{"formula": "Mg5B3O9F", "sg": "Cm", "xc": "DFT-PBEsol", "theoretical minimum direct energy gap [eV]": 4.247}
{"formula": "Pt3S2Te2Se2", "case": "2D sheet, +2% biaxial strain in its plane", "xc": "PBE0@PBE", "theoretical minimum direct energy gap [eV]": 2.094}